DFT results

Within r²SCAN+rVV10, a loss peak (mostly the O-H stretch of weakly hydrogen-bonded OH bonded to Si) in the infrared difference spectrum (after less before, reacting groups only, field normal to the surface, 20 cm-1 line width) of the step O-HfCl3* + HCOOH → O-HfCl2(O2CH)* + HCl (earlier: HfCl4 binds at O-H and loses Cl as HCl) on α-cristobalite SiO2(101) with 4.9 single silanols per nm² (1.6 nm² cell) (remark: not checked against measurements; the product may have lower forms) is found to have an IIR lost per cell (one line of equal height) of 81 km/mol.